Ge$_{3}$TeSe$_{2}$ [P3m1, no. 156], interstitial Se by HSE06 (remark: further charges may be stable) → (0/-2) level relative to the valence band maximum 0.59 eV, (0/-2) level's depth below the conduction band minimum 0.10 eV
Bi$_{3}$SbTe$_{6}$ [R$\bar{3}$m, no. 166], vacancy on the Bi sublattice by HSE06 → (+1/-3) level relative to the valence band maximum 0.30 eV